Calculated properties

* rearranged form of amorphous Si3N4 with NH2 and NH, one impact of a neutral 25 eV Ar atom, incident along the normal, aimed at a point 0.1 Å from the highest Si atom, on a line that passes 0.60 Å from H 0.7 Å above the top and 0.66 Å from N at the top, slab at 0 K, depths below the host's highest atom, negative above it: r²SCAN molecular dynamics (remark: the total energy wasn't well conserved; one trajectory, not a mean; a learned potential made the glass) potential energy gained by the system at time 1.2 fs -0.01 eV, potential energy gained by the system at time 7.1 fs 0.08 eV, potential energy gained by the system at time 13 fs 1.02 eV, potential energy gained by the system at time 19 fs 4.43 eV, potential energy gained by the system at time 24.1 fs 7.67 eV, potential energy gained by the system at time 26.5 fs 7.65 eV
* gaseous RuCpH(CO), name: carbonyl(cyclopentadienyl)hydridoruthenium: binary-encounter-Bethe (BEB) theory on Hartree-Fock orbitals with an ωB97M-V threshold (remark: not checked against measurements; Hartree-Fock's electronic state may differ from DFT's) maximum total electron ionization cross section σ<sub>max</sub> 18.8 Å², E(σ<sub>max</sub>) for electron-impact ionization 78 eV
* adsorbate-free Mo(110) surface, ordered monolayer of the amine C12H27N (R-NH2 → RNH2*, R = dodecyl), 4.77 molecules/nm², 1 per cell: optB88-vdW on rev-vdW-DF2 geometries (remark: not checked against measurements; noisy by about 0.05 eV) work function Φ of the uncoated substrate 4.85 eV
* reaction Ru(EtCp)(dmpd)* → Ru(EtCp)* + dmpd* on Ru(0001) precovered with 0.6 (EtCp) per nm², 1.59 nm² cell, dmpd: 2,4-dimethylpentadienyl: harmonic transition-state theory on optB88-vdW//rev-vdW-DF2 (remark: the same calculation in rev-vdW-DF2 missed its lab check on clean surfaces' barriers; only an estimate, as no saddle converged; may be too fast, as any rise to the separated fragments isn't counted) base-10 logarithm of the forward reaction rate constant in s⁻¹ at 200 °C 6.4, base-10 logarithm of the forward reaction rate constant in s⁻¹ at 300 °C 7.9, base-10 logarithm of the forward reaction rate constant in s⁻¹ at 400 °C 9.0
* 180° DW on (100) in o-ZrO<sub>2</sub> (Pca21), with the tetragonal pattern reversed and the polar layers in register, strained across the polar axis by -3% along a and 0% along b: LDA on r²SCAN+rVV10 geometries (remark: not checked against measurements) domain-wall energy 170.1 mJ/m², domain-wall propagation barrier for one step of the whole wall, O crossing the cation plane 48.2 mJ/m²
* amorphous SiO<sub>2</sub> surface with an OH density of 4.1 nm⁻², reaction O-H* + RuCp2 → O-Ru(C5H5)* + CpH (RuCp2 = bis(cyclopentadienyl)ruthenium) at a full inhibitor layer of butylphosphonic acid (bound by BuPO3H2 + OH* → PC4H10O3* + H2O; 3.4 per nm²), less one molecule per cell,, lateral cell area: 1.45 nm²: HSE06-D3(BJ)//r²SCAN+rVV10 (remark: not checked against measurements; an unconfirmed saddle; one patch of a glass that a learned potential made; the slab has a lower form) ΔE‡ relative to the separated reactants 1.59 eV, activation barrier relative to the adsorbed state 2.57 eV, ΔE<sub>TS</sub> = E<sub>TS</sub>(with inhibitor) − E<sub>TS</sub>(without inhibitor), best site on each surface 0.82 eV
* gas-phase reaction CH3CH(CH3)NH2 → CH3CHCH3 + NH2: ωB97M-V//PBE0-D3(BJ) (remark: not checked against measurements) reaction enthalpy at 298 K 357.5 kJ/mol
* the gas-phase dissociation CFCl2Br⁺ (in loosely held pieces) → CFCl2⁺ + Br: ωB97M-V//ωB97X-D3(BJ) (remark: not checked against measurements) E<sub>diss</sub> at 0 K 0.23 eV
* β-carborundum, substitutional Be on the C site, charge state 0, 2 unpaired spins: DFT (PBEsol) (remark: from a small supercell, whose images affect the defect strongly) on-site force constant of Be along the softest direction 12.0 eV/Å², on-site force constant of Be along the intermediate principal axis 12.3 eV/Å², on-site IFC of Be (stiffest axis) 19.1 eV/Å²
* ionizing electron–W(CO)<sub>4</sub>(N<sub>2</sub>) collision in the gas phase that yields the W(CO)<sub>4</sub> cation, a neutral N<sub>2</sub> fragment and 2 free electrons: PBE0-D3(BJ)//ωB97X-D3(BJ) (remark: not checked against measurements) thermochemical threshold at 0 K 9.33 eV
* gas-phase dissociative ionization e⁻ + HfCp2(NH2)2 → HfCp2(NH2) + NH2⁺ + 2 e⁻: PBE0-D3(BJ)//ωB97X-D3(BJ) (remark: not checked against measurements) thermochemical threshold at 0 K 14.66 eV
* N on O's site in amorphous In-Ga oxide (In:Ga = 2:1): HSE06 hybrid DFT (remark: a learned potential made the glass; not checked against measurements, and a related check on crystals missed; a single hole may be bound too weakly) standard deviation over sites of the effective correlation energy U 0.62 eV
* electron-impact dissociative attachment of CF<sub>4</sub> gas forming CF<sub>3</sub> and F⁻: PBE0-D3(BJ)//ωB97X-D3(BJ) (remark: not checked against measurements) thermochemical threshold at 0 K 2.18 eV
* fluorinated monoclinic HfO<sub>2</sub>(001), with 7.6 bridging F per nm², after replacing 5.7 O per nm² by 2 F each, lateral cell area of 1.05 nm²: r²SCAN+rVV10 (remark: the starting surface has a lower form) avg. Bader partial charge, added F on 1 Hf -0.67 e, average F–Hf distance for added F with 1 bonded Hf neighbours 1.886 angstrom
* N dangling bond bonded to two Si, close to the interface of Si<sub>3</sub>N<sub>4</sub> on polar GaN faces, 5.2 Å into the amorphous Si3N4 from interface 1, the Ga face, (0001), of GaN against Si3N4, total charge 0, reaction: N• + H2 → N-H + H: HSE06 hybrid DFT (remark: one path at one site in one model; not checked against measurements) IS energy referenced to the separated reactants, neutral dangling bond and gas-phase H<sub>2</sub> 0.47 eV, relative energy of the transition state (zero: separated neutral dangling bond and H<sub>2</sub> gas molecule) 1.10 eV, energy of the final state with respect to the neutral dangling bond plus free H<sub>2</sub> 0.26 eV, reaction energy at infinite separation of reactants and products 0.07 eV
* amorphous-phase GeSe<sub>2</sub>, reaction Se-Se + HF → Se-F + H-Se of one molecule with one Se-Se bond, at one 2.36 Å bond picked as typical, with the attacked Se bonded to 1 Se and 1 Ge, and the leaving Se to 1 Ge and 1 Se at an angle of 98° to the bond: r²SCAN+rVV10 (remark: a learned potential made the glass) ΔZPE of the pre-reaction complex (vs. free molecule + bare glass) 0.05 eV
* diamond-cubic germanium (Fd-3m), Ga on a lattice site: HSE06 + a hydrogenic model with r²SCAN's band mass (remark: an unsure finite-size correction; spin-orbit coupling matters here, and is left out; this method missed its lab check) (0/-) defect level above the top of the valence band 0.01 eV, (0/-) defect level below the bottom of the conduction band 0.75 eV [observed: Ge (Fd-3m): defect level above the valence band 0.011 eV (for Ga, shallow acceptor); Ge (diamond, Fd-3m): defect level above the valence band 0.011 eV (for Ga, acceptor)]
* acac* + CH<sub>3</sub>CH<sub>2</sub>OH* → Hacac* + CH<sub>3</sub>CH<sub>2</sub>O* on Ni(111), Hacac: acetylacetone (enol), acac: acetylacetonate: rev-vdW-DF2 (remark: not checked against measurements) energy of reaction with all species adsorbed separately -0.17 eV
* gaseous CH3⁻, singlet, anion of: methyl radical: ωB97X-D3(BJ) harm. freq. (mode 1/6, ascending) 806 cm-1, harm. freq. (mode 2/6, ascending) 1437 cm-1, harm. freq. (mode 3/6, ascending) 1437 cm-1, harm. freq. (mode 4/6, ascending) 2926 cm-1, harm. freq. (mode 5/6, ascending) 3009 cm-1, harm. freq. (mode 6/6, ascending) 3010 cm-1
* HfZrO<sub>4</sub> (hafnium zirconate) (Cmmm), substitutional N on the O site, Wyckoff site 4g with 1 Hf and 2 Zr neighbors at an average distance of 2.10 Å: r2SCAN meta-GGA minimum N–O interatomic distance in charge state +5 1.27 angstrom, off-center displacement of N (charge state +5) 1.95 angstrom
* one W adatom on freestanding intact graphene with the in-plane lattice expanded by 2% biaxially: HSE06+rVV10 on r²SCAN+rVV10 geometries (remark: not checked against measurements; assumes that the spin changes freely) activation energy for penetration of the sheet from the site where it lands 5.23 eV
* amorphous InGaZnO<sub>4</sub> surface with an OH density of 6.9 nm⁻², reaction O-H* + WF6 → O-WF5* + HF (first ligand exchange), 1.16 nm² slab cell: HSE06-D3(BJ)//r²SCAN+rVV10 (remark: r2SCAN+rVV10 missed its lab check on barriers; a lower path may exist; one patch of a glass that a learned potential made; other bonds change too) E<sub>a</sub> from the adsorbed state 0.33 eV, ΔE<sub>TS</sub> with reactants at infinite separation as reference -1.39 eV, reverse activation energy from the adsorbed products 0.47 eV, overall reaction barrier, maximum energy rise from any state to a subsequent state, including product desorption 0.78 eV
* wurtzite AlN alloyed with In at 8.33% of the cation sites, (0001) film, in-plane biaxial strain -2%, a single quasi-random Al<sub>44</sub>In<sub>4</sub>N<sub>48</sub> configuration: DFT (PBEsol) (remark: the same calculation in r2SCAN+rVV10 missed its lab check) ε<sub>∞</sub> perpendicular to c 4.70, ε<sub>∞</sub>,∥ 4.99
* wurtzite ZnO (P63mc), C on O's site, charge 0, Cs symmetry: RPBE at r²SCAN's lattice mean bond length d_C–Zn from the defect C to its 4 nearest Zn atoms (72-atom host supercell, 1×1×1 k-mesh) 1.974 angstrom